DFT results

Task: estimate the PBEsol result for Mn<sub>3</sub>Sn (#225) (remark: not the ground state).
Answer: net spin moment 1.75 μ_B/atom

Q: What does PBEsol give for NbCrTe5 (P21/m)?
A: The net spin moment is 0.41 μ_B/atom.

Q: What does r²SCAN give for the (001) surface of MnPt<sub>6</sub>Ti<sub>5</sub> (#71) (17.6 Å thin film) (remark: doubtful)?
A: The net spin moment is 0.55 μ_B/atom.

Q: What does PBEsol give for Al<sub>3</sub>CrGe<sub>2</sub>La<sub>3</sub> (#189)?
A: The net spin moment is 0.30 μ_B/atom.

Q: What does r2SCAN+rVV10 give for Co3CuAl2 (P4mm)?
A: The net spin moment is 0.65 μ_B/atom.

Q: What does r²SCAN give for the (110) surface of Al<sub>2</sub>FeRu (#225) (6.2 Å thin film)?
A: The net spin moment is 0.69 μ_B/atom.

Task: estimate the HSE12 result for the (001) surface of Al<sub>4</sub>CrHf (#51) (6.6 Å thin film).
Answer: net spin moment 0.56 μ_B/atom

Task: estimate the WC result for the (10-10) surface of Co<sub>3</sub>GaTi<sub>2</sub> (#164) (3.5 Å thin film).
Answer: net spin moment 0.14 μ_B/atom

Task: estimate the HSEsol result for the (11-20) surface of Co<sub>6</sub>NiPd (#156) (3.8 Å thin film) (remark: doubtful: the run may have ended in a false, metastable or unconverged electronic or spin state).
Answer: net spin moment 1.75 μ_B/atom

Task: estimate the HSE06 result for the (010) surface of Hf<sub>2</sub>O<sub>8</sub>TiW (#71) (10.0 Å thin film).
Answer: net spin moment 0.17 μ_B/atom

Task: estimate the PBEsol result for the (010) surface of B<sub>4</sub>V<sub>3</sub> (#71) (6.0 Å thin film).
Answer: net spin moment 0.16 μ_B/atom

Task: estimate the PBEsol result for the (010) surface of BiFeO<sub>6</sub>Pb<sub>2</sub> (#12) (11.3 Å thin film) (remark: not the ground state).
Answer: net spin moment 0.30 μ_B/atom